First-principles data

Si(001)-(2×1) slab with the remaining surface sites passivated by hydrogen, band of the Ge-Cl stretch of Cl bonded to Ge (one mode per cell) at the reacting site before the step Cl* + H* → HCl(g) (with one atom from each of two neighbouring top atoms that aren't dimerised (GeH-Cl and GeH-H); each site atom also has an outer H), 2.4 nm² supercell; DFT (PBEsol); harmonic vibrational wavenumber ν̃ 374 cm⁻¹
α-cristobalite SiO2(101) with a single-silanol density of 4.9 nm⁻², band of the C-C stretch of CH bonded to two C and Ru (mixed with the bend of CH bonded to two C and Ru; the higher in wavenumber of 2 such; one mode per cell) at the reacting site after the step O-H* + Ru(EtCp)(dmpd) → O-Ru(EtCp)* + Hdmpd (dmpd = 2,4-dimethylpentadienyl), 1.6 nm² supercell; r²SCAN+rVV10 (remark: such values missed their lab check in r2SCAN+rVV10; the product may have lower forms); harmonic vibrational wavenumber ν̃ 1478 cm⁻¹